DFT results

With r²SCAN+D3(BJ)-ATM, we obtain for Nb$_2$Pd in #140 (remark: doubtful: the average over energy may be far from the value at the Fermi level itself, and can even change the other way) a density of states within about 0.2 eV of the Fermi energy of 1.032 states/eV per atom. With HSEsol, we obtain for MgTiPdIn in P4mm a density of states within about 0.2 eV of the Fermi energy of 0.413 states/eV per atom. With HSEsol+SOC, we obtain for Mg$_4$PdAg$_2$ in #166 a density of states within about 0.2 eV of the Fermi energy of 0.321 states/eV per atom. With PBEsol+SOC, we obtain for Sr$_2$Li$_2$CoO$_2$S$_2$ in #139 a density of states within about 0.2 eV of the Fermi energy of 0.317 states/eV per atom, a maximum spin magnetic moment on a single atom of 1.639 μ_B and a largest magnitude of the atomic orbital moment μ$_L$ of 0.082 μ_B. Calculations on IrPdCuAl in F-43m with SCAN yield a density of states within about 0.2 eV of the Fermi energy of 0.361 states/eV per atom and an average Fermi velocity of 5.765 10⁵ m/s. With DFT (PBEsol), we obtain for SrAl in P63/mmc (remark: doubtful) a density of states within about 0.2 eV of the Fermi energy of 0.574 states/eV per atom. With DFT (PBEsol), we obtain for Pt$_6$Zn$_2$N in #225 a density of states within about 0.2 eV of the Fermi energy of 0.576 states/eV per atom, an elastic modulus C$_{11}$ of 280.6 GPa, an elastic modulus C$_{12}$ of 210.9 GPa and an elastic modulus C$_{44}$ of -8.04 GPa. With HSE06 hybrid DFT, we obtain for Pt$_2$AuZn$_3$ in #123 (at a pressure of 3 GPa) a density of states within about 0.2 eV of the Fermi energy of 0.196 states/eV per atom. Calculations on TiCuAl$_2$ in #225 with DFT-LDA yield a density of states within about 0.2 eV of the Fermi energy of 0.863 states/eV per atom and an average Fermi velocity of 2.799 10⁵ m/s. Calculations on ordered Sn$_{0.5}$Ge$_{0.5}$ in #164 with optB88-vdW yield a density of states within about 0.2 eV of the Fermi energy of 0.230 states/eV per atom and an average Fermi velocity of 3.990 10⁵ m/s. With TM, we obtain for Nb$_4$B$_2$SnS in #187 a density of states within about 0.2 eV of the Fermi energy of 0.406 states/eV per atom. Calculations on SrPtSi$_3$ in #107 with r2SCAN meta-GGA yield a density of states within about 0.2 eV of the Fermi energy of 0.292 states/eV per atom, a direction-averaged ω$_p$ of 4.790 eV, a bare in-plane plasma frequency ω$_p$,ab of 5.082 eV, a c-axis Drude plasma frequency of 4.146 eV, a directionally averaged resistivity–mean free path product of 16.67 10⁻¹⁶ Ω m² and an ab-plane ρ × λ of 15.43 10⁻¹⁶ Ω m².